Simulation summary

Calculations on the band of the bend of OH bonded to two Al (the 2nd highest in wavenumber of 4 such; one mode per cell) at the reacting site after the step O-H* + HfCl4 → O-HfCl3* + HCl on amorphous Al<sub>2</sub>O<sub>3</sub> with 7.2 OH/nm² (1.1 nm² per periodic cell) with r²SCAN+rVV10 (remark: such values missed their lab check in r2SCAN+rVV10; one small patch, and a learned potential made the glass; other bonds also changed, which the equation doesn't show; the product may have lower forms) yield a harmonic frequency ω of 1116 cm^-1 and a harmonic wavenumber with deuterium substituted for hydrogen of 823 cm^-1. Calculations on the band of the Si-O stretch of OH bonded to Si (the lower in wavenumber of 2 such; one mode per cell) at the reacting site after the step O-SiMe3* + SiH(NMe2)3 → O-SiH(NMe2)2* + SiMe3(NMe2) (earlier: SiMe3(NMe2) binds at O-H and loses NMe2 as HNMe2) on α-cristobalite SiO<sub>2</sub>(101) with a single-silanol density of 4.9 nm⁻² (1.6 nm² per periodic cell) with rev-vdW-DF2 (remark: such values missed their lab check in r2SCAN+rVV10; the product may have lower forms) yield a harmonic frequency ω of 883 cm^-1.